Task: estimate the HSE06+BSE result for InSrCsCl6 (P312).
Answer: Eb (lowest direct exciton) 2.104 eV, energy of the first bright exciton 3.592 eV and n at 589 nm including e–h interaction 1.719

Task: estimate the MACE-MPA-0 (machine-learned potential) result for ZnPd2Sc2 (Immm).
Answer: volume 18.5 Å³ per atom

Task: estimate the SevenNet-0 (machine-learned potential) result for Zn4ScLa (P6/mmm).
Answer: lowest zone-center optical phonon frequency (negative if imaginary) 55.63 1/cm

Q: What does r2SCAN-L give for YZn3InO6 (R3m) (on the lattice of ScZn3InO6)?
A: The theoretical energy band gap is 0.63 eV.

Task: estimate the r2SCAN+rVV10 result for CuIr2Ru (P4/mmm).
Answer: volume 13.4 Å³ per atom

Q: What does N12 give for RbB2NbO6 (R-3)?
A: The theoretical energy band gap is 2.32 eV.

Q: What does DFT-HSE06 give for HfOTe (P4/nmm)?
A: The volume is 20.4 Å³ per atom.

Task: estimate the DFT-r2SCAN result for SnGeSi6 (Pmm2) (at 1 GPa).
Answer: volume 21.8 Å³ per atom

Task: estimate the DFT-r2SCAN result for CdBi2HfO6 (R3) (on the lattice of MgBi2HfO6) (remark: without LO-TO splitting).
Answer: highest Γ-point phonon frequency 709 1/cm

Q: What does DFT-PBEsol give for PbCd2SrTeSe3 (Pm) (remark: doubtful)?
A: The hole effective mass mh* harmonically averaged over directions is 0.463 m0.

Task: estimate the AM05 result for In2Al2P2AsSb (P1).
Answer: heat of formation -0.26 eV/atom

Task: estimate the DFT-PBEsol result for GaCsSe2 (C2/c).
Answer: highest Γ-point phonon frequency of the simulation cell 283.0 1/cm